* AlScBi2O6 [R3]: SCAN (remark: doubtful: it includes the strain energy of another functional's geometry) mixing energy relative to BiAlO3 and BiScO3 in the R3c structure 8.377 meV atom⁻¹